{"compound": "monoclinic ZrO2", "space_group": "P2_1/c, No. 14", "system": "complex of an Y-on-Zr substitution and an Y-on-Zr substitution, charge -1, spin 1/2, about C1 symmetry, nucleus: O with 2 Zr at 2.00 to 2.14 Å and 1 Y at 2.18 Å, 2.87 Å from the atom with the most spin", "method": "HSE", "remark": "this charge is never the stable one", "oxygen-17 hyperfine interaction tensor eigenvalue closest to zero [MHz]": -0.99, "¹⁷O principal hyperfine coupling constant (middle by magnitude) [MHz]": -1.30, "oxygen-17 hyperfine interaction tensor eigenvalue farthest from zero [MHz]": -18.5, "core spin-polarisation contribution to A_iso(¹⁷O) [MHz]": 4.76}